DFT results

compound, system, functional, remark, ΔE_ads of the co-adsorbed reactant pair (negative if favorable) [eV]
α-cristobalite SiO₂(101) slab terminated by 4.9 single Si–OH groups per nm² of surface, "etch step (*O)2(*S)SiF + HF(g) + NH3(g) → (*O)2SiF2 + *SH + NH3(g) (HF breaking the Si-S back bond, with NH3 as the proton's relay; S in place of one of the site's O neighbours), 1.63 nm² surface cell", HSE06-D3(BJ)//r2SCAN+rVV10 with a ωB97M-V cluster correction, not checked against measurements; a proton is already shared or passed in the adsorbed state, -1.56
"F/NH-terminated β-Si₃N₄(0001) (6.0 F/nm², 6.0 NH/nm²)", "etch step (*N)2(*NH)SiF + HF(g) + HF(g) → (*N)(*NH)SiF2 + *NH + HF(g) (HF breaking the Si-N back bond (to *N), with a second HF as the proton's relay), 1.50 nm² surface cell", rev-vdW-DF2//r2SCAN+rVV10, not checked against measurements, -0.66